DFT results

When monoclinic Zn2SeTe (P2) is calculated with PBE (remark: doubtful: it includes the strain energy of another functional's geometry), the formation energy is -0.46 eV/atom.
When a free-standing 2D crystal of Re2S3Se is calculated with PBEsol (remark: doubtful), the work function is 4.34 eV.
When orthorhombic LiBiWO6 (Imma) is calculated with r2SCAN, the computed direct band gap is 1.979 eV.
When monoclinic Sc2InGaAl2N6 (C2) (at 4 GPa) is calculated with MACE-MPA-0 (machine-learned potential), the volume per atom is 10.3 A^3/atom.